gas-phase reaction CH3CH(CH3)NCHCHNH → CH3CHNCHCHNH + CH3 by optB88-vdW//PBE0-D3(BJ) → molar enthalpy of reaction at 298 K 273.6 kJ mol⁻¹
Ir (space group Fm-3m), step edge parallel to [011] between (100) terraces, unreconstructed, monatomic step, from vicinal (11 -1 1), terrace width 14.9 Å by r²SCAN+rVV10 on rescaled PBEsol geometries (remark: such dipoles came out smaller than the few measured ones) → step dipole moment per repeat unit (positive when it reduces the work function) 0.129 D
the aqueous cleavage of the Si-H bond of Si(SiH3)3-H (a cluster model of silicon) by acid hydrolysis with H3O⁺, 3 further explicit waters, etchant at 1 mol/L, direct path with no adduct by DLPNO-CCSD(T)/CBS//B3LYP-D4 plus ωB97M-V/SMD solvation (remark: this method missed its lab check; probably too high, as the hydronium must stay beside the bond) → ΔG of the reactant complex vs. separated reactants (25 °C) 38.4 kJ mol⁻¹, ΔG(separated reactants → TS) at 25 °C for Si–H rupture accompanied by Si–O formation and 3 H transfers 150.5 kJ mol⁻¹, product-complex free energy at 25 °C, referenced to the free reactants 11.1 kJ mol⁻¹
second transition state in the aqueous cleavage of the Si-H bond of SiH(GeH3)F-H (a cluster model of SiGe) by HF, 3 further explicit waters, etchant at 1 mol/L, associative path; at this point: Si-H breaks and H transfer by B3LYP-D4/C-PCM → distance between the central Si and the leaving H 1.756 Å, magnitude of the imaginary vibrational frequency 956 1/cm
H-terminated Si(001)-(2×1) apart from the reaction site, with one subsurface Ge atom directly below the reaction site, reaction SiHCl3(g) → SiHCl2* + Cl* (dissociative adsorption) at the two atoms of one dimer (bare Si and bare Si), slab model with a 2.36 nm² lateral cell by rev-vdW-DF2//r²SCAN+rVV10 (remark: not checked against measurements) → pre-reaction adsorption energy, negative when bound -0.35 eV, reaction energy with the separated reactants as the zero of energy, to the product -2.26 eV
low-density non-crystalline InGaZnO4 (mass density 5.53 g/cm³), O atom (bonded to 1 In, 1 Ga and 1 Zn at 1.84 to 2.07 Å), defect-free, melt-quenched sample 2 by r2SCAN meta-GGA (remark: such values missed their lab check; a learned potential made the glass) → oxygen-17 quadrupolar coupling C_Q 4.23 MHz, EFG asymmetry parameter η 0.43
gallium zinc oxide (amorphous, 2 Ga per 1 Zn), O vacancy (charge +1; the missing O was bonded to 2 Ga and 1 Zn; nearest metals Zn at 1.6 Å, Ga at 1.7 Å, Ga at 3.1 Å, Ga at 3.3 Å and Ga at 3.3 Å) by HSE06 hybrid DFT (remark: not checked against measurements; a learned potential made the glass) → energy above the average of the two neighbouring charge states (positive values indicate a form that is never stable) 0.74 eV
diamond cubic Si, C at an interstitial site complexed with C at an interstitial site, charge -1, spin 1/2, about Cs symmetry, nucleus: C with 3 Si at 1.79 to 1.86 Å, part of the defect and with the most spin by r²SCAN on HSE06 geometries (remark: in a test radical the isotropic part was over 25% off the all-electron value) → isotropic HFCC for ¹³C 98.4 MHz, dipolar ¹³C hyperfine coupling constant T (A∥ = a_iso + 2T) 51.1 MHz
reaction Al(Me-amd)* → Al* + Me-amd* on Al-terminated θ-CuAl2(001), Me-amd: N,N'-dimethylacetamidinate by optB88-vdW//rev-vdW-DF2 (remark: the same calculation in rev-vdW-DF2 missed its lab check) → barrier height from the adsorbed reactant to the transition state 0.41 eV
non-crystalline In–Ga–Zn oxide with [In]:[Ga]:[Zn] = 3:2:1, Zn atom (bonded to 6 O; to 4 O without the defect; 2.52 Å from the defect) at interstitial H (charge -1; as a hydroxyl; nearest metals Ga at 2.3 Å, Zn at 2.5 Å, Ga at 2.6 Å, In at 2.8 Å and In at 2.8 Å) by LAK on r²SCAN geometries (remark: such values missed their lab check; a learned potential made the glass; metals trap two of the electrons, and in HSE06 such forms are almost never as stable as charge +1; includes a lasting rearrangement of the glass) → ⁶⁷Zn quadrupolar coupling constant C_Q -23.4 MHz
HI* → H* + I* on I-precovered Ru(0001) (5.9 I atoms/nm²), slab area 1.02 × 10⁻¹⁴ cm² per cell by r²SCAN+rVV10//rev-vdW-DF2 (remark: the same calculation in rev-vdW-DF2 missed its lab check on clean surfaces' barriers; the saddle is mainly another motion than the bond's breaking) → barrier height from the adsorbed reactant to the transition state 0.21 eV, reverse barrier referenced to the products adsorbed separately 1.40 eV
Os (space group P63/mmc), freestanding 0.47-nm-thick (10-10)-oriented thin film, slab of 4 atomic layers cleaved to leave Os 0.79 Å above the underlying plane on each face by PBEsol on rescaled r²SCAN geometries → g(E_F), electronic density of states per atom at the Fermi level 1.13 states/(eV atom)
CH4(ads) → CH3(ads) + H(ads) on the Mo(111) surface by harmonic transition-state theory on RPBE//rev-vdW-DF2 → log10 of the site-normalized backward rate constant in s⁻¹ at unit coverages, 300 °C 6.2, base-10 logarithm of the reactive sticking coefficient at 300 °C -8.1
wurtzite ZnO alloyed with Ca at 8.33% of the cation sites, (0001) layer biaxially strained by +3%, one quasi-random Zn44Ca4O48 structure, one polar domain by r²SCAN+rVV10 (remark: not checked against measurements) → stiffness coefficient C11 191 GPa, stiffness coefficient C12 117 GPa, stiffness coefficient C13 102 GPa, stiffness coefficient C33 139 GPa, stiffness coefficient C44 44 GPa
(benzene)(1,3-cyclohexadiene)ruthenium adsorbed on 4H-SiC(0001), with one OH on each top Si atom, intact molecule, surface coverage 1.02 nm^-2 by r²SCAN+rVV10 (remark: an idealized termination) → minimum non-bonding separation of adsorbate H from surface O 2.43 Å, largest change in Ru–C bond distance upon adsorption -0.027 Å, largest C-C bond length change, adsorbed minus free molecule -0.012 Å
half-Heusler MgPdSb, (111) single crystal, transport along [10-1], fully diffuse surface scattering (p = 0) by r²SCAN + a Boltzmann size-effect model (remark: not checked against measurements; its bulk resistivity comes from a calculation that missed its lab check) → line resistivity at 295 K (5 nm CD, aspect ratio 1) 35.3 uOhm cm, line resistivity at 295 K (10 nm CD, aspect ratio 1) 22.4 uOhm cm, line resistivity at 295 K (20 nm CD, aspect ratio 1) 16.0 uOhm cm
gallium zinc oxide (amorphous, 1 Ga per 5 Zn), Zn atom (bonded to 3 O; to 4 O without the defect; 1.57 Å from the defect) at an O vacancy (charge 0; the missing O was bonded to 1 Ga and 3 Zn; nearest metals Zn at 1.3 Å, Zn at 1.6 Å, Zn at 1.8 Å, Ga at 2.3 Å and Zn at 3.3 Å) by HSE06 on r²SCAN geometries (remark: such values missed their lab check; a learned potential made the glass) → ⁶⁷Zn quadrupolar coupling constant C_Q 10.9 MHz
Co (space group P63/mmc), cleavage along a (0001) plane decorated with H interstitials, hydrogen sheet concentration 19.12/nm², equivalent to 1 in each primitive planar cell, neutral supercell, split at an interlayer distance of 1.98 Å by r²SCAN on rescaled PBEsol geometries (remark: not checked against measurements) → change in the work of rigid separation from the pure host value, per hydrogen atom -0.50 eV, peak tensile stress in unrelaxed cleavage, approximated by the stress at PBEsol's peak-stress opening 26.0 GPa, peak traction change Δσ_max/σ_max,0 relative to the pure crystal (estimated at the PBEsol peak opening) -25.4 %
BPSG (Si28B6P4O75 model, Si:B:P = 14:3:2), reaction P-O + H2O → P-OH + H-O of one molecule with one P-O bond, P–O scission at a site chosen as representative, 1.57 Å bond, target P bound to 4 O, leaving-group O shared by 1 P and 1 Si with a bridging angle of 127° by transition-state theory on r²SCAN+rVV10 (remark: not checked against measurements; the glass is a bond-switching model; other bonds change too; the highest of 3 saddles; the H passes by way of another atom; rough, as the saddle's unstable mode wasn't resolved; a higher saddle may lie on the way; no tunnelling or back reaction) → log₁₀ of the pseudo-first-order rate constant per bond in s⁻¹, in equilibrium with gas at 1 bar and 400 °C -5.1, log₁₀ of the pseudo-first-order rate constant per bond in s⁻¹, in equilibrium with gas at 1 bar and 900 °C -0.9
atomic Cl adsorbed on Si-terminated PtSi(011) (axes b < a < c) by r²SCAN+rVV10//rev-vdW-DF2 (remark: the same calculation in rev-vdW-DF2 missed its lab check on binding energies) → Gibbs free energy change on adsorption (harmonic) at 200 °C and 10 Pa -3.02 eV, Gibbs free energy change on adsorption (harmonic) at 300 °C and 10 Pa -2.81 eV, Gibbs free energy change on adsorption (harmonic) at 400 °C and 10 Pa -2.61 eV
gas-phase reaction CoCp(C4H6) → CoCp + butadiene, C4H6: butadiene by CCSD(T)//PBE0-D3(BJ) (remark: not checked against measurements; a large T1 diagnostic; the program warned about an electronic state) → enthalpy of bond dissociation at 298 K 321.5 kJ mol⁻¹
the gas-phase dissociation RuBr(CO)2 → RuBr(CO) + CO by B2GP-PLYP-D3(BJ)//ωB97X-D3(BJ) (remark: not checked against measurements; a ground state's spin is unsure) → bond cleavage energy at 0 K 2.36 eV
IrAl (space group Pm-3m), F at an interstitial site, in equilibrium with F2 at 1 bar, compound phases excluded by PBEsol on rescaled r²SCAN geometries (remark: not checked against measurements; the real crystal is probably full of vacancies, unlike this ideal one) → base-10 logarithm of the solid solubility of fluorine at 100 °C in atoms per matrix atom -30.8, base-10 logarithm of the solid solubility of fluorine at 400 °C in atoms per matrix atom -18.7, base-10 logarithm of the solid solubility of fluorine at 800 °C in atoms per matrix atom -13.1
CuAl (space group C2/m), W on Al's site, the 4i Al site whose nearest neighbor is Cu at 2.43 Å, cell with β = 125° by r2SCAN meta-GGA (remark: not checked against measurements) → formation energy above that of the most favorable W site, at the Cu-rich extreme where the formation energy of a native defect falls to zero 0.84 eV, formation energy above that of the most favorable W site, at the Al-rich extreme where the formation energy of a native defect falls to zero 1.75 eV, defect formation energy relative to the lowest-energy W site, with chemical potentials halfway between their extremes 1.30 eV